{"formula": "NbW₃", "sg": "Ama2", "xc": "PBE", "theoretical band gap [eV]": 0.00}
{"formula": "NaZn₂BO₃F₂", "sg": "R32", "case": "at 5 GPa", "xc": "PBEsol+D3", "theoretical band gap [eV]": 3.02}
{"formula": "CoCO₃", "sg": "R3̄c", "xc": "HSEsol", "theoretical band gap [eV]": 4.39}
{"formula": "ZrMoS₄", "case": "2D sheet, +2% biaxial strain in its plane", "xc": "PBE", "remark": "doubtful: so small a gap may close between the k-points", "theoretical band gap [eV]": 0.04}
{"formula": "ordered Sn₀.₅Si₀.₅C", "sg": "P4̄m2", "xc": "PBE", "theoretical band gap [eV]": 1.13}
{"formula": "IrTiSi4", "sg": "R-3m", "case": "at 2 GPa", "xc": "r²SCAN+rVV10", "theoretical band gap [eV]": 0.00}
{"formula": "rock salt PbSe", "sg": "Fm3̄m", "xc": "GW (G0W0 from PBEsol)", "theoretical band gap [eV]": 0.70, "expt.": "band gap 0.26 eV (halite, 298 K)"}
{"formula": "ordered Sn₀.₅Si₀.₅O₂", "sg": "Cmmm", "xc": "PBE", "theoretical band gap [eV]": 1.89}
{"formula": "Ge₂Si", "sg": "C2/m", "case": "+0.5% biaxial strain in the (010) plane", "xc": "HSE06@PBE", "theoretical band gap [eV]": 0.86}
{"formula": "ordered In₀.₅Ga₀.₅Sb", "sg": "P3m1", "xc": "B3PW91", "theoretical band gap [eV]": 0.00, "expt.": "In0.5Ga0.5Sb (alloy, F-43m): band gap 0.34 eV"}
{"formula": "CsPbBr₃", "sg": "I4/mcm", "xc": "HSE06@PBE", "theoretical band gap [eV]": 2.26}
{"formula": "ordered HgSe₀.₇₅Te₀.₂₅", "sg": "P3m1", "xc": "LDA", "theoretical band gap [eV]": 0.00}